First-principles data

Q: What does r2SCAN+rVV10 give for NdScO3 ilmenite (unstressed R-3 structure) (remark: not checked against measurements; the ilmenite-type cell's phonons weren't tested)?
A: The average length of the bonds to neodymium is 2.371 Å, the ECoN(Nd) is 5.7, the average length of the bonds to scandium is 2.129 Å and the ECoN(Sc) is 5.9.

Task: estimate the r2SCAN+rVV10 result for perovskite-structured NdAlO3 (unstressed R-3c structure) (remark: not checked against measurements; functionals give different space groups).
Answer: average length of the bonds to neodymium 2.577 Å, shortest Nd–X bond (X = any bonded atom) 2.407 Å, ECoN(Nd) 10.2, largest deviation of Nd from its ideal lattice site 0.00 Å, average length of the bonds to aluminum 1.890 Å and shortest Al–X bond (X = any bonded atom) 1.890 Å

Task: estimate the r2SCAN+rVV10 result for perovskite-structured NdInO3 (Pnma symmetry, no applied stress) (remark: not checked against measurements).
Answer: average length of the bonds to neodymium 2.443 Å, shortest Nd–X bond (X = any bonded atom) 2.328 Å, ECoN(Nd) 6.1, largest deviation of Nd from its ideal lattice site 0.39 Å, average length of the bonds to indium 2.161 Å and shortest In–X bond (X = any bonded atom) 2.148 Å